r2SCAN+U run on SrY2Fe2O7 in P42/mnm, No. 136 finished: density = 5.50 g/cm³, energy above competing phases = 3 meV/atom
r2SCAN+rVV10 run on SbN in Pnma, No. 62 finished: calculated band gap = 1.2 eV
r2SCAN+rVV10 run on BaFe2Sb2 in I4/mmm, No. 139 finished: density = 6.43 g/cm³, cohesive energy = 3.93 eV/atom, states at Fermi level = 0.088 per eV per atom
r²SCAN run on Li2BaPbF6 in Fm-3m finished: energy of formation = -3.3 eV/atom
PBE force theorem, Monte Carlo run on Co9H in I4/mmm, No. 139, transition: Curie finished: Curie temperature by the force theorem = 1226 K
r2SCAN+D4 run on Si2H4O(OH)F in P1, No. 1 finished: calculated band gap = 6.2 eV
r2SCAN+rVV10 run on Sr2C6(CO3)I2 in Amm2, No. 38 finished: net moment = 0.0 μB/atom
r²SCAN run on La3Ta2P2N4 in I4/mmm, No. 139 finished: volume = 17 Å³/atom
r2SCAN+rVV10 run on LuCuS2 in Pnma, No. 62 finished: net moment = 0.0 μB/atom
r2SCAN+rVV10 run on BaGe2S5 in C2, No. 5 finished: net moment = 0.0 μB/atom
r²SCAN run on FeGe in I-4m2, No. 119 finished: energy of formation = 0.3 eV/atom
rev-vdW-DF2 run on HgAs2 in C2/m, No. 12 finished: net moment = 0.0 μB/atom